Calculated properties

Within PBE0-D3(BJ) on r2SCAN+rVV10 geometries, the reaction Si-O + HCl → Si-Cl + H-O of one molecule with one Si-O bond in Si44O66 model of amorphous SiOₓ with x = 1.5 (site selected as typical, Si–O distance 1.63 Å, first shell of 4 O for the attacked Si and 2 Si for the leaving O, Si–O–Si = 156°) (remark: not checked against measurements; the glass is a bond-switching model) is found to have a pre-reactive complex energy relative to the separated reactants (free molecule and empty glass) of -0.12 eV.